DFT results

- vanadium tungsten selenide (VW3Se8) [P-6m2, hexagonal], T/K = 600: r2SCAN+rVV10 lattice thermal conductivity κ_L 16 W m⁻¹ K⁻¹, phonon thermal conductivity of the isotopically pure crystal 17 W m⁻¹ K⁻¹, κ_lat (grain size 100 nm) 9.5 W m⁻¹ K⁻¹, lattice thermal diffusivity α_L 8.2 mm²/s, volumetric specific heat at constant volume 1.96 MJ/(m³ K), heat-capacity-weighted anharmonic phonon linewidth as a percentage of frequency 0.82